First-principles data

Calculations on a Ga atom (bonded to 4 O at 1.83 to 1.88 Å) (the 4th highest in coupling of 5 such) in non-crystalline In–Ga–Zn oxide with [In]:[Ga]:[Zn] = 2:3:1 (defect-free quenched configuration #3) with LAK on r2SCAN geometries (remark: such values missed their lab check; a learned potential made the glass) yield a ⁷¹Ga quadrupolar coupling constant C_Q of 11.9 MHz.
Calculations on a Ga atom (bonded to 4 O; 2.67 Å from the defect) at interstitial H (charge +1; as a hydroxyl; nearest metals Ga at 2.4 Å, Zn at 2.6 Å, Ga at 2.7 Å, Ga at 2.9 Å and Zn at 3.0 Å) in non-crystalline In–Ga–Zn oxide with [In]:[Ga]:[Zn] = 1:3:2 with LAK on r2SCAN geometries (remark: such values missed their lab check; a learned potential made the glass) yield a ⁷¹Ga quadrupolar coupling constant C_Q of 16.2 MHz.
With LAK on r2SCAN geometries, we obtain for a Ga atom (bonded to 4 O at 1.82 to 1.92 Å) in amorphous oxide of Ga and Zn in the atomic ratio 1:5 (defect-free quenched configuration #5) (remark: such values missed their lab check; a learned potential made the glass) a ⁷¹Ga quadrupolar coupling constant C_Q of -21.4 MHz.
Calculations on a Ga atom (bonded to 4 O; to 5 O without the defect; 2.59 Å from the defect) at an O vacancy with one H 4.1 Å away (charge +1; as H on metal; the missing O was bonded to 3 Ga; the metals nearest to the vacant site are Ga at 2.2 Å, Ga at 2.6 Å, Ga at 2.9 Å, Ga at 3.1 Å and Ga at 3.1 Å) in amorphous In-Ga oxide (In:Ga = 1:5) with r²SCAN (remark: such values missed their lab check; a learned potential made the glass) yield a ⁷¹Ga quadrupolar coupling constant C_Q of 18.4 MHz and an EFG tensor asymmetry of 0.71.
With r²SCAN, we obtain for a Ga atom (bonded to 5 O; to 6 O without the defect; 2.38 Å from the defect) at interstitial H (charge +1; as a hydroxyl; nearest metals Ga at 2.3 Å, Ga at 2.4 Å, Ga at 2.4 Å, Ga at 2.5 Å and Ga at 2.9 Å) in amorphous Ga2O3 (remark: such values missed their lab check; a learned potential made the glass) a ⁷¹Ga quadrupolar coupling constant C_Q of -11.6 MHz and an EFG tensor asymmetry of 0.62.
Calculations on a Ga atom (bonded to 5 O at 1.83 to 2.22 Å) (the lower in coupling of 2 such) in non-crystalline In–Ga–Zn oxide with [In]:[Ga]:[Zn] = 3:2:1 (defect-free quenched configuration #4) with r2SCAN with semicore states (remark: such values missed their lab check; a learned potential made the glass) yield a ⁷¹Ga quadrupolar coupling constant C_Q of -25.5 MHz.
Calculations on a Ga atom (bonded to 5 O; to 6 O without the defect; 3.85 Å from the defect) at interstitial H (charge -1; as a hydroxyl; nearest metals Zn at 2.2 Å, Ga at 2.6 Å, Ga at 2.7 Å, Ga at 2.8 Å and Ga at 2.9 Å) in amorphous oxide of Ga and Zn in the atomic ratio 5:1 with LAK on r2SCAN geometries (remark: such values missed their lab check; a learned potential made the glass; metals trap two of the electrons; includes a lasting rearrangement of the glass) yield a ⁷¹Ga quadrupolar coupling constant C_Q of 24.3 MHz.
With r²SCAN, we obtain for a Ga atom (bonded to 4 O; 3.28 Å from the defect) at an O vacancy holding one H (charge -1; as H on metal; the missing O was bonded to 2 Ga and 1 Zn; nearest metals Ga at 1.4 Å, Zn at 1.9 Å, Ga at 2.3 Å, Ga at 3.0 Å and Zn at 3.4 Å) in amorphous InGaZnO4 (remark: such values missed their lab check; a learned potential made the glass; it may ionize in a larger cell; metals trap two of the electrons, and in HSE06 such forms are almost never as stable as charge +1) a ⁷¹Ga quadrupolar coupling constant C_Q of -10.8 MHz and an EFG tensor asymmetry of 0.35.